Formula; System; Theory; Remark; Segregation energy from its most stable form, off the lattice sites beside an empty Al site, in bulk Al (negative if bound) [eV]
F segregant at the Ti-terminated Al(111)/TiN(111) coincidence interface; substituting at the most open Al lattice site, areal density one solute per 0.90 nm², 13:12 cell matching, rotation angle 16.1°, TiN in-plane strains of -1.7% and -1.7%; DFT (r2SCAN); "not checked against measurements; an idealized interface, with no sites tried inside the TiN; the solute relaxes over 1 Å off that site"; -0.21